Computed values

Within DFT-PBEsol, a neutral indium antisite on the gallium site (site 3 of 3) in Ba$_{2}$In$_{3}$Ga$_{4}$Sn [P$\bar{4}$m2] (supercell of 30 atoms) is found to have a density of electronic states g(E) within roughly 0.4 eV on either side of the Fermi level of 0.336 states/eV per atom.
Within DFT (r2SCAN), SrNiSi$_{3}$(100) surface [I4mm] (12.4 Å thick film) is found to have a workfunction of 3.7 eV.
Silver-site magnesium (site 2 of 4) in Ag$_{4}$Al$_{7}$ [P1] (sublattice concentration 1/12) was studied in DFT-PBEsol, where its density of electronic states g(E) within roughly 0.4 eV on either side of the Fermi level equals 0.307 states/eV per atom.
Al substituting for In in InGeTe [R-3m] (1 in 8) was studied in PBEsol+D3(BJ) (remark: doubtful: it includes the strain energy of another functional's geometry), where its substitution energy E$_{sub}$ equals -0.2 eV.
A (10-10) film of Cs2LaAgI6 (about 7 Å thick, with Cl for the outermost I) was studied in HSEsol, where its calculated E$_{g}$ equals 3.9 eV.
A neutral germanium monovacancy (site 1 of 2) in HfTiGe$_{2}$O$_{8}$ [Cm] (36 atoms per supercell, pure elements as reference) was studied in r²SCAN+rVV10, where its energy of formation equals 11.4 eV.
VCoGe(100) surface [Pnma] (6.0 Å thick film) was studied in DFT (r2SCAN), where its average nearest-neighbour interatomic distance equals 2.310 Å, its film thickness (nucleus to nucleus) equals 4.646 Å and its shortest interatomic contact equals 2.276 Å.
MoRuAl$_{4}$(100) surface [Cmmm] (4.5 Å thick film) was studied in DFT (LDA), where its workfunction equals 4.6 eV.
Within DFT-PBEsol, Cs$_{6}$K$_{4}$AgAuBi$_{4}$ [C2/m] is found to have a V/N of 42 Å^3/atom.
Within MACE-MPA-0 (machine-learned potential), ScTiSnN(11$\bar{2}$0) surface [P6$_{3}$mc] (7.9 Å thick film) is found to have a surface energy γ of 1.3 J m⁻².
Ta$_{2}$Nb$_{4}$C$_{3}$N$_{3}$ [P$\bar{3}$m1] was studied in mBEEF, where its density of electronic states g(E) within roughly 0.4 eV on either side of the Fermi level equals 0.304 states/eV per atom.
Neutral hydrogen at an interstitial site in InGa$_{3}$AsSb$_{3}$ [R3m] (supercell of 32 atoms) was studied in DFT (r2SCAN), where its maximum host-atom displacement Δr$_{max}$ equals 0.450 Å.